DFT results

harmonic transition-state theory on rev-vdW-DF2 run on Mo(CH2CHCH)_ads → Mo_ads + CH2CHCH_ads on molybdenum (110) (remark: this method missed its lab check on barriers) finished: log10 of the forward rate coefficient in s⁻¹ at 200 °C = 8.4, log10 of the forward rate coefficient in s⁻¹ at 300 °C = 9.1, log10 of the forward rate coefficient in s⁻¹ at 400 °C = 9.5, log10 of the site-normalized backward rate constant in s⁻¹ at unit coverages, 300 °C = 6.8
RPBE on rescaled r²SCAN geometries run on tungsten (W) (space group Im-3m), freestanding 1.19-nm-thick (111)-oriented thin film, 13 monolayers (remark: this method missed its lab check on elements' work functions) finished: workfunction ϕ = 4.00 eV
ωB97M-V/SMD//B3LYP-D4 with no outer waters run on aqueous C5H11NO2S, singlet, protonated at amine N; ligand, in any protonation state: L-methioninate finished: HOMO level = -8.841 eV, E_LUMO (possibly a diffuse state) = 0.882 eV, solvation energy from a continuum solvent model = -171.1 kJ mol⁻¹, net dipole moment = 16.19 D
PBEsol ΔSCF on r²SCAN+rVV10 geometries run on amorphous SiO2 with 4.1 Si-CH3 per nm², C atom (in C6H10; bonded to 2 C, and to Si of the surface) of reacted 3-hexyne (turned into C7H13 (with CH3 from the slab, on Si)), coverage 0.69 per nm² (remark: its lab check passed, but had no case like this; one small patch, and a learned potential made the glass; other products may be lower) finished: EB(C 1s) (adsorbate-free surface E_vac = 0, calibrated to one experimental line) = 288.71 eV
ωB97M-V//PBE0-D3(BJ) run on the gas-phase reaction Zr(vinyl)Cl3 → ZrHCl3 + C2H2 (remark: not checked against measurements; the saddle lies below the separated products) finished: enthalpy of activation at 298 K (one step) = 166.0 kJ mol⁻¹, activation Gibbs energy ΔG‡ at 298 K and 1 bar for a single step = 168 kJ mol⁻¹, activation Gibbs energy ΔG‡ at 500 K and 1 bar for a single step = 168 kJ mol⁻¹, activation Gibbs energy ΔG‡ at 700 K and 1 bar for a single step = 169 kJ mol⁻¹
optB88-vdW//r²SCAN+rVV10 run on H-capped silicon (100)-(2×1) surface, one H on each atom of the dimers, inhibitor layer of ethanol (bound by EtOH → C2H5O* + H*, opening a bond of the surface), surface cell area 1.18 nm² (remark: r2SCAN+rVV10 missed its lab check on layers' densities and losses; this layer may not form) finished: ΔE per molecule added, θ = 0 → 0.8 nm⁻² = -1.09 eV, ΔE per molecule added, θ = 0.8 → 1.7 nm⁻² = -1.23 eV, ΔE per molecule added, θ = 1.7 → 2.5 nm⁻² = -0.63 eV, ΔE per molecule added, θ = 2.5 → 3.4 nm⁻² = -0.66 eV
r²SCAN+rVV10 run on bare Nb(110), reaction MoO2Cl2 → MoO2Cl* + Cl* (dissociative adsorption), 1.23 nm² cell (remark: this method missed its lab check on barriers; a lower path may exist; no saddle was found) finished: E_act, measured from the start of the reaction coordinate = 0.00 eV
rev-vdW-DF2 run on CH3CHCHC* on Al/Sc-terminated Al3Sc(111) finished: q_ads (Bader) = -1.83 e, work function change upon adsorption at one adsorbate per 1.16 nm² = -0.16 eV, harmonic ν_max of the adsorbate = 3009 cm⁻¹
r²SCAN+rVV10 run on amorphous InGaZnO4, reaction Ga-O + H2 → Ga-H + H-O of one molecule with one Ga-O bond, at one 1.89 Å bond picked for a low transition state, with the attacked Ga bonded to 5 O, and the leaving O to 2 Ga and 1 Zn at angles of 96° and 149° to the bond (remark: a learned potential made the glass; other bonds change too) finished: zero-point correction ΔE_ZPE for the intact molecule adjacent to the bond before reaction (vs. isolated molecule and pristine glass) = 0.18 eV
PBE0-D3(BJ) on r²SCAN+rVV10 geometries run on amorphous SiOCN network in which 11% of the atoms are hydrogen (simulation cell Si40O40N18C10H14), reaction Si-N + NH3 → Si-NH2 + H-N of one molecule with one Si-N bond, at a single typical bond 1.73 Å long, where the attacked Si has 2 Si–O, 1 Si–N and 1 Si–C bonds and the leaving N has 3 N–Si bonds, the reacting one at 116° and 118° to the others (remark: the same calculation in r2SCAN+rVV10 missed its lab check on reaction energies; the glass is a bond-switching model; the attacked bond doesn't fully break) finished: ΔEr with respect to the isolated gas molecule and the empty glass host (exothermic if < 0) = 1.61 eV
r²SCAN+rVV10 run on rutile TiO2 with 2 Al for Ti and 1 O vacancy in 16 formula units, lowest arrangement found, (101) film strained 50% of the way to the lattice of MoO2, space group P1 (remark: not checked against measurements; the rutile cell can't hold a distortion that may lower it; for one orientation of the dopants) finished: effective coordination number of Ti = 5.4, maximum deviation of titanium from its ideal crystallographic position = 0.40 Å, maximum deviation of oxygen from its ideal crystallographic position = 0.16 Å
PBEsol on HSE06 geometries run on HfO2 on InGa3Zn2O8 (both amorphous), model's 2 O atoms bonded to two Ga and two Zn in the amorphous InGa3Zn2O8 in a stack (remark: atoms' shifts narrowly missed their lab check; one small model of the interface) finished: mean O 1s chemical shift (initial state) from the average binding energy in the bulk-like region of the amorphous InGa3Zn2O8 = 0.29 eV, lowest value of the initial-state O 1s core-level shift (CLS) with the mean line inside the a-InGa3Zn2O8 layer taken as zero = 0.25 eV, highest initial-state O 1s binding energy shift with respect to the average inside the a-InGa3Zn2O8 = 0.33 eV